DFT results

V₃Tl₂O₈ (space group P4bm) by HSE06, on the structure from r2SCAN+U, of the electrons alone, at long wavelengths -> birefringence 0.060, optical refractive index 1.969
Zr₄ScS₈ (space group R3̄m) by r2SCAN -> mean atomic volume 21.3 Å³/atom
Ag2HgSiSe4 (space group I-42m) by HSE06 -> mean atomic volume 26.0 Å³/atom
ferrielectric copper indium phosphorus sulfide, (113) facet by r2SCAN (remark: perhaps lowered by a distortion) -> γ_surf 0.29 J m-2
SrTb2O4 (space group Pnma) by HSE06 -> lattice thermal conductivity (LTC) along the highest-LTC direction, HSE06-BTE, 300 K 5.85 W/(m K)
MgSr₂BaSi₂O₈ (space group P3̄m1) by r2SCAN -> mean atomic volume 13.1 Å³/atom
In₂PbO₅ (space group Cmcm) by r2SCAN -> mean atomic volume 15.0 Å³/atom
Al₂ScCON (space group R3̄m) by Boltzmann equation in r2SCAN -> relative coherence contribution to the lattice thermal conductivity at room temperature (BTE, r2SCAN) 1.00 %, ratio of maximum to minimum directional lattice thermal conductivity at room temperature from the Boltzmann transport equation with the r2SCAN functional 1.53, worst-direction phonon thermal conductivity kph at room temperature (Boltzmann transport, r2SCAN) 21.25 W/(m K), mean relative phonon linewidth at room temperature (BTE, r2SCAN) 0.90 %, r2SCAN BTE lattice thermal conductivity at room temperature, averaged over x, y and z 28.75 W/(m K), r2SCAN orientationally averaged lattice thermal conductivity κ_lat for 20 nm grains at room temperature 8.8 W/(m K)
LiLu2Te3 (space group C2/m) by r2SCAN+rVV10 -> plasma frequency ωp along a 3.62 eV, Drude plasma frequency for E ∥ b 3.65 eV, ωp (E ∥ c) 3.21 eV, largest principal plasma frequency 3.65 eV
spinel zinc cobaltite by Boltzmann equation in r2SCAN+U -> off-diagonal share of the phonon thermal conductivity at room temperature in an r2SCAN+U BTE calculation 1.13 %, κL,max/κL,min at room temperature from the r²SCAN+U phonon BTE 1.00, lattice thermal conductivity along the least conductive direction at room temperature (BTE, r2SCAN+U) 61.66 W/(m K), average phonon linewidth-to-frequency ratio at room temperature from the Boltzmann transport equation with r2SCAN+U 0.31 %, isotropically averaged lattice contribution to the thermal conductivity at room temperature (DFT+U, r2SCAN functional) 61.7 W/(m K)
Gd3InO6 (space group R-3), temperature: 300, mass of: Gd, mass: 88.9 by Boltzmann equation in r2SCAN, with Gd's mass set to 88.9 -> mean phonon Γ/ω at room temperature (r2SCAN BTE, atomic mass of one species altered) 1.62 %, wave-like tunneling fraction of the lattice thermal conductivity at room temperature from the Boltzmann transport equation in r2SCAN with the mass of one element altered 4.97 %, relative weight of four-phonon processes in the scattering of heat-conducting phonons at room temperature after changing the mass of one atomic species (r2SCAN Boltzmann transport) 2.7 %, phonon MFP at 50% κL accumulation at room temperature from the r2SCAN BTE with the atomic mass of one element modified 89.3 nm
TlCo₃Zr₃ (space group Cmcm) by PBEsol -> mean atomic volume 16.6 Å³/atom
Cd₅Se₄S (space group P3m1) by r2SCAN -> mean atomic volume 28.1 Å³/atom
Ba3Ga3TaSi2O14 (space group P321) by Slack's formula on r2SCAN's elastic constants -> lattice thermal conductivity at room temperature from the Slack model 3.4 W/(m K)
gamma-CuMoO4 (space group P-1) by r2SCAN+U -> calculated density 4.84 g/cm3, energy above the convex hull of competing phases 17 meV/atom
MoSi₂O₆ (space group C2/c) by Boltzmann equation in r2SCAN+U -> off-diagonal share of the phonon thermal conductivity at room temperature in an r2SCAN+U BTE calculation 9.35 %, r2SCAN+U average phonon linewidth-to-frequency ratio at room temperature 2.0 %
RuY₂NaO₆ (space group P2₁/c) by r2SCAN -> bulk modulus K 122 GPa
AlGaCu₂S₄ (space group I4̄) by HSE06 -> computed min. direct gap 2.61 eV
chalcopyrite magnesium silicon arsenide by Kwant, on bands from HSE06 with spin-orbit coupling -> peak forward tunneling current density -3.3 log₁₀ of A/cm², zero-bias tunnelling resistance-area product R0A 1.8 log₁₀ of Ω cm², tunneling current density at 0.3 V reverse bias -1.08 log₁₀ of A/cm²
Ag₃RbCs₂P₂ (space group R3̄m) by phonons at Γ and the response to a field (r2SCAN+rVV10) -> static permittivity entered in the AMSET transport calculation 11.5, effective polar optical phonon energy ħω_po 11 meV
Mo₅W₄ (space group I4/mmm), (301) facet by r2SCAN -> γ_surf 3.25 J m-2
copper magnesium tin sulfide (space group I4̄), (110) facet by r2SCAN+rVV10 -> γ_surf 0.99 J m-2
Co₂Fe₅ (space group R3̄m), (101̄4) facet by r2SCAN -> γ_surf 2.79 J m-2
β-gallia by r2SCAN -> calculated density 5.93 g/cm3, energy above the convex hull of competing phases -335 meV/atom, cohesive energy Ec 4.93 eV/atom; vs lab value: density = 5.88 g/cm³ (β, X-ray density), cohesive energy = 4.94 eV per atom (heats of formation)